Calculated properties

Compound	System	Functional	Remark	Electronic reaction energy [eV]	Reaction free energy with each gas at 1 bar (200 °C) [eV]	Reaction free energy with each gas at 1 bar (300 °C) [eV]	Reaction free energy with each gas at 1 bar (400 °C) [eV]
the reaction 6 W(s) + (CH3)2NNH2(g) → 2 W2N(s) + 2 WC(s) + 4 H2(g)	-	RPBE//rev-vdW-DF2	not checked against measurements	-0.41	-2.77	-3.07	-3.38
reaction 3 MoO2Br2(g) + 2 Si2H6(g) → Mo(s) + 2 MoOBr3(g) + 4 SiO(g) + 6 H2(g)	-	RPBE//rev-vdW-DF2	this method missed its lab check, putting depositions too far uphill	5.99	1.29	0.39	-0.51
reaction 9 Mo2N(s) + (CH3)3CNH2(g) → 4 Mo2C(s) + 10 MoN(s) + 11/2 H2(g)	-	rev-vdW-DF2	not checked against measurements	-1.06	-4.14	-4.53	-4.91
reaction Sc(acac)3(g) + 11/2 Si2Cl6(g) + 1/2 H2(g) → ScSi(s) + 10 SiCl2(g) + 9/2 C2H2(g) + 6 CO(g) + 13 HCl(g)	acac: acetylacetonate	r²SCAN+rVV10//rev-vdW-DF2	this method missed its lab check, putting depositions too far uphill	54.60	31.99	27.86	23.75
the reaction Ir(CH2CHCH2)3(g) → Ir(s) + 2 CH2CCH2(g) + 3/2 C2H2(g) + 2 H2(g)	-	r²SCAN+rVV10//rev-vdW-DF2	this method missed its lab check, putting depositions too far uphill	5.94	1.93	1.24	0.54
rhodium growth reaction Rh(CH2CHCH2)3(gas) + 3/4 (CH3)3CNH2(gas) → Rh(solid) + 45/16 CH3C(CH2)CH3(gas) + 3/4 HCN(gas)	-	rev-vdW-DF2	this method missed its lab check, putting depositions too far uphill	-0.72	-2.39	-2.72	-3.04
reaction Co(iPr-dad)2(g) + 2 SiCl4(g) + 2 H2(g) → CoSi2(s) + 6 C2H4(g) + 4 HCN(g) + 8 HCl(g)	iPr-dad: 1,4-diisopropyl-1,4-diazabutadiene	r²SCAN+rVV10//rev-vdW-DF2	this method missed its lab check, putting depositions too far uphill	17.20	6.04	3.97	1.92
deposition of NbSi2(s) from Nb(CH3)3Cl2(g) and 9/4 SiH3CH3(g), releasing 1/4 SiCl2(g), 21/4 CH4(g) and 3/2 HCl(g)	-	optB88-vdW//rev-vdW-DF2	this method missed its lab check, putting depositions too far uphill	-3.23	-4.70	-5.06	-5.40
reaction 1/3 Ru3(CO)12(g) + 3/2 AlH(CH3)2(g) → RuAl(s) + 1/2 Al(CH3)3(g) + 4 CO(g) + 3/2 CH4(g)	-	optB88-vdW//rev-vdW-DF2	this method missed its lab check, putting depositions too far uphill	0.37	-2.24	-2.77	-3.28
NiCl2(gas) + SiH4(gas) → Ni(solid) + SiCl2(gas) + 2 H2(gas)	-	r²SCAN+rVV10//rev-vdW-DF2	this method missed its lab check, putting depositions too far uphill	-0.99	-1.53	-1.62	-1.72
reaction TiCpCl3(g) + 11/6 (CH3)2NNH2(g) → TiN(s) + CpH(g) + 11/6 CH3NCH2(g) + 1/6 N2(g) + 3 HCl(g) + 1/2 NH3(g)	-	rev-vdW-DF2	this method missed its lab check, putting depositions too far uphill	1.64	-1.43	-1.95	-2.47
reaction 3 MoO2Cl2(g) + (CH3)3CNH2(g) → MoN(s) + 2 MoOCl3(g) + 4 CO(g) + 11/2 H2(g)	-	optB88-vdW//rev-vdW-DF2	this method missed its lab check, putting depositions too far uphill	8.57	2.22	1.17	0.12
reaction 1/4 [CuCl]4(g) + SiH(CH3)3(g) → Cu(s) + SiCl(CH3)3(g) + 1/2 H2(g)	-	rev-vdW-DF2	this method missed its lab check, putting depositions too far uphill	-1.16	-1.20	-1.21	-1.21
reaction 5 Ni(tmeda)Cl2(g) + 13/2 [Al(N(CH3)2)3]2(g) → Ni5Al3(s) + 10 Al(N(CH3)2)2Cl(g) + 5 tmeda(g) + 19 CH3NCH2(g) + 19/2 H2(g)	tmeda: tetramethylethylenediamine	RPBE//rev-vdW-DF2	this method missed its lab check, putting depositions too far uphill	13.85	-16.49	-21.92	-27.35
reaction WBr5(g) + 5 Zn(C2H5)2(g) → W(s) + 5 Zn(C2H5)Br(g) + 5 C2H4(g) + 5/2 H2(g)	-	r²SCAN+rVV10//rev-vdW-DF2	this method missed its lab check, putting depositions too far uphill	-0.07	-5.03	-5.90	-6.78
reaction 86/5 CuAl(s) + [Cu(Me-amd)]2(g) → 32/15 Cu9Al4(s) + 7/6 Al4C3(s) + 4 AlN(s) + 9/2 CH4(g)	Me-amd: N,N'-dimethylacetamidinate	rev-vdW-DF2	this method missed its lab check, putting depositions too far uphill	-15.79	-17.85	-18.17	-18.50